Relaxed structures from a DFT study of In on Al's site at the As core of the 30° Shockley partial in AlAs (F-43m)

They can include metastable forms and reference structures, such as a clean host or a free molecule. Learned potentials proposed many of the starting structures, and made any amorphous part.

The defect in the dipole's cell (Al287As288In), relaxed in r2SCAN:
576
Lattice="21.4726 -19.6914 0.9582 20.3661 19.6914 -0.876 0 0 16.0645" pbc="T T T"
As 12.513 9.402 -0.382
Al 14.848 10.213 -0.261
Al 28.778 10.243 -0.309
As 17.219 6.136 -0.212
As 24.192 6.137 -0.171
Al 19.539 6.95 -0.176
Al 26.496 6.962 -0.228
As 19.515 9.407 -0.192
As 26.472 9.41 -0.232
Al 21.835 10.225 -0.183
As 14.873 12.684 -0.24
Al 17.208 13.498 -0.162
Al 24.155 13.5 -0.176
Al 24.253 3.685 -0.114
As 21.837 12.68 -0.15
As 24.174 15.95 -0.099
As 17.261 15.963 -0.076
Al 22.1 0.405 0.037
Al 19.598 16.798 -0.047
Al 13.022 -2.921 0.242
Al 26.914 -2.875 0.231
As 29.342 -6.959 0.382
Al 10.763 -6.324 0.444
As 10.795 -3.927 0.436
As 31.689 -3.613 0.371
Al 31.67 -6.113 0.473
As 8.412 -7.013 0.599
Al 6.119 -2.912 0.704
Al 34.053 -2.904 0.775
As 6.139 -0.468 0.851
Al 3.922 0.425 0.964
As 34.325 -0.431 1.1
As 41.219 -0.427 1.068
Al 38.947 0.42 1.118
As 4.243 2.875 1.216
Al 6.616 3.669 1.293
Al 34.61 3.786 1.435
As 6.657 6.141 1.375
Al 32.259 0.669 1.52
As 34.6 6.216 1.503
Al 9.01 6.916 1.546
As 32.282 3.044 1.643
Al 11.349 10.245 1.604
As 9.694 -0.689 1.673
As 11.446 2.798 1.657
As 13.712 6.129 1.701
Al 29.957 7.01 1.663
As 29.951 9.445 1.68
Al 13.764 3.661 1.772
Al 27.696 3.71 1.825
As 20.713 6.137 1.84
As 27.663 6.157 1.779
Al 16.039 6.945 1.783
Al 23.025 6.957 1.834
As 16.024 9.41 1.759
As 23 9.411 1.821
Al 18.352 10.223 1.814
Al 25.314 10.233 1.783
As 18.365 12.685 1.846
As 25.313 12.683 1.815
As 18.469 2.862 1.883
As 25.416 2.86 1.904
Al 20.777 3.681 1.902
Al 20.691 13.505 1.868
As 20.732 15.965 1.949
Al 23.057 16.802 1.932
As 16.35 -0.421 2.048
As 30.196 -0.41 2.047
Al 11.847 0.368 1.979
Al 18.633 0.408 2.032
Al 25.574 0.409 2.033
As 23.277 -0.42 2.059
As 18.755 -16.811 2.194
Al 21.08 -15.98 2.166
As 21.147 -13.52 2.241
Al 21.148 -6.146 2.248
As 21.093 -3.689 2.182
Al 16.454 -2.875 2.184
Al 23.405 -2.876 2.188
Al 16.551 -12.674 2.295
Al 23.475 -12.702 2.256
As 16.542 -10.227 2.326
As 23.497 -10.239 2.28
Al 18.857 -9.413 2.28
Al 25.828 -9.433 2.33
As 18.833 -6.959 2.264
As 25.822 -6.965 2.299
Al 14.199 -6.169 2.323
As 14.167 -3.719 2.261
As 28.119 -3.682 2.28
Al 30.452 -2.877 2.333
Al 11.914 -9.472 2.445
Al 28.151 -6.156 2.369
Al 9.613 -3.049 2.386
As 30.498 -10.288 2.464
As 11.913 -7.048 2.46
As 32.838 -6.958 2.513
Al 7.258 -6.175 2.621
Al 35.182 -6.179 2.717
As 7.268 -3.728 2.687
As 35.227 -3.702 2.798
Al 37.587 -2.897 2.895
As 2.786 -0.424 2.96
In 7.592 0.336 2.963
Al 0.519 0.421 3.015
As 37.755 -0.429 3.103
Al 35.496 0.464 3.153
As 7.85 2.939 3.317
As 35.675 2.903 3.429
Al 33.446 7.017 3.537
Al 10.233 3.607 3.618
As 10.202 6.094 3.583
As 12.522 9.422 3.636
Al 31.089 3.804 3.676
As 31.124 6.23 3.664
Al 12.525 6.942 3.688
Al 28.782 10.259 3.696
As 14.965 2.857 3.818
As 28.847 2.897 3.848
As 17.221 6.137 3.806
As 24.191 6.141 3.843
Al 19.541 6.95 3.842
Al 26.494 6.975 3.79
As 19.52 9.408 3.825
As 26.475 9.422 3.783
Al 14.854 10.231 3.756
Al 21.839 10.227 3.834
As 14.873 12.703 3.779
Al 24.163 13.506 3.837
As 21.947 2.859 3.923
Al 17.281 3.677 3.873
Al 24.244 3.688 3.903
As 21.845 12.683 3.865
Al 17.21 13.507 3.855
As 17.259 15.972 3.943
As 24.195 15.958 3.91
Al 15.158 0.402 4.026
Al 22.084 0.404 4.044
Al 28.999 0.461 4.028
Al 19.6 16.803 3.972
As 12.881 -0.436 4.075
As 19.787 -0.416 4.059
As 26.735 -0.424 4.07
As 22.217 -16.81 4.165
Al 17.634 -15.972 4.219
Al 24.561 -15.984 4.183
As 17.606 -3.689 4.207
As 24.59 -3.693 4.218
Al 12.984 -2.892 4.25
Al 19.91 -2.871 4.176
As 17.678 -13.516 4.292
As 24.629 -13.522 4.263
Al 20.001 -12.696 4.258
Al 26.973 -12.728 4.338
As 26.998 -10.254 4.349
As 20.012 -10.239 4.285
Al 15.379 -9.413 4.345
Al 22.334 -9.424 4.286
As 15.353 -6.965 4.336
As 22.318 -6.964 4.264
Al 24.64 -6.155 4.293
Al 17.662 -6.143 4.271
Al 26.909 -2.882 4.259
As 29.34 -6.964 4.402
As 10.719 -3.773 4.435
As 31.687 -3.626 4.41
As 13.068 -10.238 4.451
Al 29.333 -9.449 4.451
Al 10.737 -6.203 4.453
Al 31.67 -6.127 4.497
As 8.415 -6.994 4.604
Al 6.144 -2.895 4.751
Al 34.047 -2.898 4.807
As 6.158 -0.456 5.01
Al 3.933 0.428 4.978
As 34.291 -0.422 5.131
As 41.197 -0.422 5.094
Al 38.909 0.418 5.143
As 4.253 2.88 5.22
Al 6.63 3.665 5.326
As 6.663 6.139 5.399
Al 34.599 3.783 5.476
As 34.597 6.215 5.526
Al 9.014 6.919 5.563
Al 11.35 10.246 5.625
Al 32.244 0.673 5.676
As 11.443 2.811 5.685
As 32.269 3.05 5.681
As 13.713 6.132 5.72
Al 29.95 7.032 5.686
As 29.945 9.469 5.692
As 9.45 -0.55 5.761
Al 13.755 3.663 5.797
As 27.659 6.169 5.794
Al 16.039 6.947 5.8
As 16.028 9.413 5.773
As 23 9.409 5.839
Al 18.355 10.226 5.83
Al 25.313 10.234 5.802
As 25.312 12.683 5.832
As 18.463 2.861 5.903
As 25.403 2.863 5.918
Al 20.774 3.677 5.922
Al 27.681 3.722 5.859
As 20.713 6.134 5.859
Al 23.025 6.955 5.853
As 18.373 12.689 5.859
Al 20.7 13.51 5.882
Al 23.079 16.809 5.944
Al 11.634 0.356 6.047
Al 18.599 0.406 6.049
Al 25.532 0.41 6.049
As 20.75 15.97 5.961
As 16.298 -0.412 6.072
As 23.246 -0.425 6.065
As 30.169 -0.421 6.075
As 18.746 -16.815 6.214
Al 21.075 -15.984 6.183
As 21.084 -3.693 6.195
Al 16.423 -2.867 6.202
Al 23.395 -2.879 6.205
As 21.145 -13.524 6.258
Al 16.547 -12.674 6.316
Al 23.475 -12.707 6.274
As 16.54 -10.227 6.342
As 23.497 -10.244 6.297
Al 18.855 -9.415 6.296
Al 25.826 -9.435 6.345
As 18.829 -6.961 6.278
As 25.819 -6.969 6.315
Al 14.178 -6.14 6.342
Al 21.143 -6.149 6.264
As 14.125 -3.689 6.282
As 28.112 -3.687 6.303
Al 28.148 -6.161 6.39
Al 9.547 -2.858 6.428
Al 30.444 -2.884 6.372
As 30.5 -10.287 6.482
Al 11.894 -9.408 6.464
As 11.872 -6.963 6.48
As 32.839 -6.959 6.537
Al 7.26 -6.186 6.636
Al 35.178 -6.164 6.739
As 7.274 -3.756 6.709
As 35.218 -3.687 6.832
Al 37.579 -2.89 6.916
Al 7.549 0.367 6.923
As 2.821 -0.418 6.989
Al 0.543 0.419 7.031
As 37.722 -0.423 7.13
Al 35.442 0.45 7.244
As 7.811 2.821 7.332
As 35.663 2.896 7.462
Al 10.186 3.583 7.624
As 10.184 6.076 7.603
Al 33.434 7.024 7.554
Al 31.079 3.813 7.72
As 31.111 6.242 7.675
Al 12.512 6.927 7.706
As 12.518 9.41 7.655
Al 28.783 10.27 7.718
As 14.955 2.856 7.839
As 17.219 6.135 7.823
Al 26.497 6.975 7.815
As 19.522 9.411 7.841
As 26.478 9.425 7.802
Al 14.851 10.224 7.769
As 14.876 12.695 7.789
As 21.95 2.858 7.943
As 28.836 2.893 7.856
Al 17.273 3.673 7.894
Al 24.249 3.686 7.929
As 24.193 6.141 7.862
Al 19.539 6.951 7.86
Al 21.842 10.233 7.85
As 21.854 12.692 7.882
Al 17.213 13.505 7.867
Al 24.175 13.52 7.856
As 17.27 15.968 7.949
As 24.218 15.977 7.931
Al 28.948 0.45 8.034
Al 19.609 16.801 7.981
As 12.789 -0.42 8.12
As 19.782 -0.418 8.065
As 26.687 -0.426 8.066
Al 15.091 0.4 8.061
Al 22.08 0.403 8.061
As 22.224 -16.811 8.176
Al 17.619 -15.977 8.24
Al 24.568 -15.991 8.191
As 17.598 -3.69 8.213
As 24.58 -3.7 8.231
Al 19.902 -2.872 8.188
As 17.676 -13.521 8.308
As 24.633 -13.527 8.279
Al 19.998 -12.701 8.275
As 20.011 -10.243 8.299
Al 22.332 -9.429 8.301
As 15.348 -6.961 8.34
As 22.314 -6.97 8.278
Al 24.635 -6.16 8.308
Al 17.657 -6.143 8.282
Al 12.941 -2.867 8.286
Al 26.895 -2.879 8.277
Al 26.972 -12.718 8.351
As 13.061 -10.226 8.447
As 26.997 -10.249 8.365
Al 15.375 -9.409 8.356
As 29.341 -6.964 8.421
As 31.692 -3.622 8.433
Al 29.334 -9.447 8.468
Al 10.7 -6.108 8.492
Al 31.669 -6.116 8.516
As 10.64 -3.652 8.494
As 8.41 -6.984 8.629
Al 6.179 -2.885 8.752
Al 34.045 -2.83 8.841
As 6.349 -0.428 8.919
Al 4.058 0.413 8.981
As 41.221 -0.425 9.096
Al 38.938 0.417 9.138
As 34.174 -0.369 9.192
As 4.256 2.875 9.235
Al 6.617 3.673 9.316
As 6.662 6.143 9.405
Al 34.544 3.767 9.5
As 34.594 6.206 9.532
Al 9.009 6.918 9.58
Al 11.349 10.246 9.641
As 11.408 2.79 9.696
As 32.236 3.029 9.675
As 13.702 6.116 9.739
Al 29.951 7.035 9.702
As 29.946 9.469 9.707
Al 13.733 3.643 9.814
As 27.665 6.157 9.813
Al 16.03 6.939 9.816
As 16.023 9.407 9.788
Al 18.351 10.224 9.845
Al 25.315 10.238 9.82
As 18.464 2.86 9.92
As 25.419 2.861 9.941
Al 20.774 3.677 9.939
Al 27.708 3.703 9.891
As 20.713 6.135 9.875
Al 23.026 6.956 9.87
As 23.002 9.412 9.855
As 18.371 12.688 9.875
As 25.314 12.689 9.853
Al 20.699 13.512 9.897
As 30.074 -0.438 10.007
As 20.752 15.973 9.976
Al 23.083 16.811 9.96
As 16.309 -0.418 10.067
As 23.256 -0.425 10.081
Al 18.606 0.404 10.055
Al 25.546 0.407 10.074
As 18.753 -16.816 10.224
Al 21.08 -15.986 10.195
As 21.084 -3.694 10.205
Al 16.422 -2.871 10.212
Al 23.394 -2.879 10.219
Al 11.595 0.346 10.15
As 21.147 -13.527 10.273
Al 16.539 -12.679 10.329
Al 23.475 -12.71 10.288
As 16.54 -10.231 10.349
As 23.495 -10.248 10.313
Al 18.854 -9.417 10.308
As 18.83 -6.964 10.286
As 25.812 -6.976 10.331
Al 21.143 -6.15 10.277
As 14.126 -3.699 10.285
As 28.094 -3.701 10.316
Al 32.2 0.677 10.33
Al 25.823 -9.439 10.363
Al 28.138 -6.165 10.404
Al 14.181 -6.146 10.352
Al 30.409 -2.851 10.361
As 30.5 -10.287 10.499
Al 11.894 -9.41 10.463
As 11.873 -6.966 10.467
As 32.842 -6.958 10.551
Al 9.566 -2.851 10.612
Al 7.261 -6.176 10.661
Al 35.184 -6.17 10.745
As 7.277 -3.738 10.739
As 35.24 -3.701 10.824
Al 37.596 -2.891 10.922
As 2.865 -0.414 10.973
Al 0.572 0.416 11.028
Al 7.492 0.397 10.967
As 37.792 -0.433 11.122
Al 35.506 0.386 11.191
As 9.652 -0.532 11.257
As 7.773 2.85 11.336
As 35.667 2.859 11.454
Al 10.159 3.566 11.635
As 10.176 6.064 11.62
Al 33.437 7.02 11.553
Al 31.14 3.842 11.719
As 31.11 6.267 11.696
Al 12.504 6.918 11.722
As 12.515 9.403 11.67
Al 28.783 10.251 11.736
As 17.216 6.133 11.838
Al 26.499 6.969 11.825
As 26.475 9.417 11.817
Al 14.848 10.218 11.785
As 14.874 12.689 11.803
As 14.958 2.841 11.852
As 28.894 2.866 11.877
Al 17.272 3.673 11.908
Al 24.253 3.683 11.941
As 24.195 6.138 11.877
Al 19.537 6.95 11.875
As 19.518 9.409 11.856
Al 21.838 10.23 11.866
As 21.847 12.689 11.898
Al 17.209 13.502 11.884
Al 24.167 13.516 11.874
As 21.954 2.858 11.957
As 17.266 15.966 11.968
As 24.203 15.972 11.955
Al 19.603 16.802 11.995
As 12.908 -0.448 12.147
As 19.802 -0.418 12.069
As 26.704 -0.424 12.105
Al 15.178 0.387 12.09
Al 22.095 0.403 12.075
Al 28.995 0.395 12.051
As 22.227 -16.813 12.191
Al 17.608 -15.985 12.245
Al 24.569 -15.995 12.208
As 17.61 -3.694 12.218
As 24.579 -3.699 12.247
Al 19.912 -2.872 12.2
As 17.676 -13.526 12.319
As 24.634 -13.53 12.294
Al 19.996 -12.702 12.287
As 20.009 -10.243 12.314
Al 22.33 -9.428 12.316
As 15.359 -6.97 12.345
As 22.313 -6.969 12.293
Al 24.634 -6.158 12.324
Al 17.665 -6.146 12.292
Al 12.986 -2.896 12.315
Al 26.894 -2.876 12.289
Al 26.974 -12.724 12.366
As 26.999 -10.252 12.381
As 13.072 -10.237 12.441
Al 15.382 -9.416 12.365
As 29.346 -6.959 12.433
As 31.704 -3.598 12.422
Al 29.335 -9.443 12.484
Al 10.739 -6.215 12.526
Al 31.672 -6.098 12.522
As 8.416 -7.005 12.644
As 10.719 -3.79 12.551
Al 6.158 -2.884 12.77
Al 34.083 -2.867 12.833
As 6.271 -0.421 12.937
Al 32.285 0.676 12.929
Al 3.998 0.415 13.025
As 41.228 -0.424 13.097
Al 38.945 0.416 13.149
As 34.417 -0.449 13.232
As 4.242 2.875 13.263
Al 6.605 3.671 13.338
As 6.657 6.141 13.429
Al 34.579 3.775 13.478
As 34.605 6.212 13.537
Al 9.006 6.914 13.595
As 11.393 2.756 13.705
As 32.294 3.005 13.691
Al 29.95 7.026 13.721
As 29.946 9.458 13.733
Al 11.346 10.246 13.653
Al 13.73 3.62 13.824
As 13.694 6.098 13.752
As 27.664 6.15 13.826
Al 16.023 6.93 13.831
As 16.018 9.399 13.804
Al 25.309 10.224 13.834
As 18.474 2.862 13.931
Al 27.713 3.697 13.863
As 20.714 6.136 13.889
Al 23.025 6.953 13.882
As 22.996 9.406 13.87
Al 18.346 10.217 13.861
As 18.364 12.681 13.892
As 25.302 12.671 13.868
Al 20.69 13.505 13.913
As 25.423 2.86 13.954
Al 20.78 3.681 13.952
As 20.733 15.966 13.994
Al 23.057 16.806 13.978
As 16.392 -0.429 14.081
As 23.261 -0.422 14.108
As 30.303 -0.359 14.057
Al 11.624 0.309 14.117
Al 18.663 0.409 14.072
Al 25.553 0.407 14.093
As 18.753 -16.814 14.234
Al 21.08 -15.984 14.208
As 21.088 -3.691 14.223
Al 16.461 -2.883 14.229
Al 23.398 -2.877 14.236
As 21.147 -13.523 14.287
Al 16.548 -12.674 14.338
Al 23.476 -12.706 14.302
As 23.498 -10.242 14.327
Al 18.857 -9.414 14.324
As 18.832 -6.96 14.304
As 25.823 -6.963 14.345
Al 21.145 -6.147 14.293
As 14.175 -3.73 14.299
As 28.126 -3.674 14.322
As 16.543 -10.227 14.366
Al 25.827 -9.431 14.376
Al 14.206 -6.176 14.368
Al 28.152 -6.146 14.414
Al 30.447 -2.808 14.355
As 30.498 -10.29 14.515
Al 11.915 -9.48 14.476
As 11.922 -7.06 14.48
As 32.839 -6.957 14.56
Al 9.571 -3.05 14.61
Al 7.252 -6.217 14.67
As 7.247 -3.783 14.746
Al 35.185 -6.186 14.765
As 35.24 -3.718 14.847
Al 37.593 -2.894 14.944
As 2.795 -0.42 14.994
Al 0.525 0.421 15.046
Al 7.356 0.39 15.006
As 9.557 -0.647 15.197
As 37.808 -0.432 15.161
Al 35.551 0.452 15.204
As 7.781 2.824 15.356
As 35.687 2.901 15.465
As 10.177 6.058 15.633
Al 33.448 7.003 15.567
Al 10.176 3.561 15.654
Al 31.117 3.792 15.68
As 31.126 6.222 15.706
Al 12.506 6.917 15.734
As 14.971 2.847 15.861
As 28.867 2.892 15.889
Al 17.283 3.677 15.918
Al 29.046 0.45 16.005
As 21.955 2.859 15.973
As 12.993 -0.466 16.069
As 19.809 -0.417 16.107
As 26.763 -0.417 16.109
Al 15.236 0.397 16.061
As 22.217 -16.81 16.211
Al 24.561 -15.989 16.232
As 17.621 -3.696 16.249
Al 19.921 -2.872 16.223
Al 17.635 -15.971 16.262
As 17.682 -13.514 16.336
As 24.629 -13.524 16.312
Al 20.002 -12.695 16.303
As 20.012 -10.236 16.331
Al 22.334 -9.422 16.332
As 22.318 -6.961 16.31
Al 24.641 -6.152 16.338
Al 17.67 -6.149 16.316
As 24.593 -3.69 16.263
Al 26.968 -12.718 16.384
As 26.997 -10.247 16.397
Al 15.384 -9.424 16.387
As 15.365 -6.977 16.376
As 13.076 -10.256 16.479
Al 29.333 -9.444 16.498
